First-principles data

crystal	space group	method	remark	maximum atomic magnetic moment μ_max [μB]	saturation magnetisation μ_0M_s [T]	abs((N_↑ − N_↓)/(N_↑ + N_↓)) at EF [%]	magnetic energy difference ΔE = E_other − EFM (lowest-energy other order) [meV per magnetic atom]
VZnC	C2/m	r²SCAN	the magnetic order is undecided	0.14	0.00	1	0.0
NbCr2C2	R-3m	r²SCAN	-	2.09	0.00	0.00	-189